{"formula": "a free-standing (-101) film of 12 cation layers cut from monoclinic (P21/c) HfO2", "case": "bare", "xc": "r2SCAN+rVV10", "remark": "not checked against measurements", "average nearest-neighbour bond length in cation plane 1 counted inwards from the surface (mean of upper and lower faces) [angstrom]": 2.064, "average nearest-neighbour bond length in cation plane 2 counted inwards from the surface (mean of upper and lower faces) [angstrom]": 2.122, "average nearest-neighbour bond length in cation plane 3 counted inwards from the surface (mean of upper and lower faces) [angstrom]": 2.130, "average nearest-neighbour bond length in cation plane 4 counted inwards from the surface (mean of upper and lower faces) [angstrom]": 2.126, "average nearest-neighbour bond length in cation plane 5 counted inwards from the surface (mean of upper and lower faces) [angstrom]": 2.126, "average nearest-neighbour bond length in cation plane 6 counted inwards from the surface (mean of upper and lower faces) [angstrom]": 2.126}